| Crystal | Method | Initial-state Ti-N bond length for the ligand that is lost [Å] | Wiberg-Mayer bond order to the leaving group (total) | Compliance-based force constant of the bond that breaks [N/m] | Bader charge of the leaving ligand in the reactant [e] | De to unrelaxed fragments [kJ/mol] |
|---|---|---|---|---|---|---|
| gas-phase reaction Ti(NMe2)3(OiPr) → Ti(NMe2)2(OiPr) + NMe2 | PBE0-D3(BJ) | 1.899 | 0.96 | 307 | -0.52 | 352 |
| gas-phase reaction Ti(NMe2)4 → Ti(NMe2)3 + NMe2 | PBE0-D3(BJ) | 1.903 | 0.95 | 297 | -0.53 | 358 |